Simulation summary

crystal & symmetry & case & functional & remark & result \\
\hline
GaTaO4 & Pna21 & (010) surface, 13.9 Å film & DFT (r2SCAN) & - & mean nearest-neighbor separation 1.902 Å; slab thickness between the outermost nuclei 13.74 Å; shortest interatomic distance 1.809 Å \\
BaPdSeS & P21/m & - & DFT (r2SCAN) & - & ρ 5.411 g/cc; mean nearest-neighbor separation 2.605 Å; lattice parameter along the a axis 6.391 Å; unit-cell edge length b 5.733 Å; c-axis length 6.544 Å; β (conventional cell) 114.8 degrees \\
Ti2MnPt2PdAl2 & P-4m2 & neutral Pt vacancy (next to 4 Al, 4 Mn and 4 Ti), 32-atom cell & rev-vdW-DF2 & - & density of states within about 0.4 eV of the Fermi energy 0.553 states/eV per atom \\
NiZnAl4 & I41/amd & (110) surface, 10.2 Å film & DFT (LDA) & - & density of states within about 0.2 eV of the Fermi energy 0.413 states/eV per atom \\
Mg2PbMnO6 & R3 & - & DFT (PBEsol) & - & atomic volume 10.8 Å3/atom \\
epsilon-FeSi-type NiSi & - & $\mathrm{Cd_{Si}}$ center, substituted fraction x = 1/16 & DFT (LDA) & doubtful: it includes the strain energy of another functional's geometry & substitutional energy 0.38 eV \\
ThSe$_{2}$Cl$_{2}$ & No. 12 & - & r2SCAN+D3(BJ) & - & electron effective mass m* 0.45 m_0 \\
ordered HfSe$_{1.4}$Te$_{0.6}$ & No. 156 & neutral $\mathrm{v_{Te}}$ center (site 1 of 3), 45-site supercell & r2SCAN+SOC & - & density of states within about 0.4 eV of the Fermi energy 0.292 states/eV per atom \\